First-principles data

## FeGaMn (P63/mmc, hexagonal)
GGA-PBEsol results
E_form: 0.0 eV atom⁻¹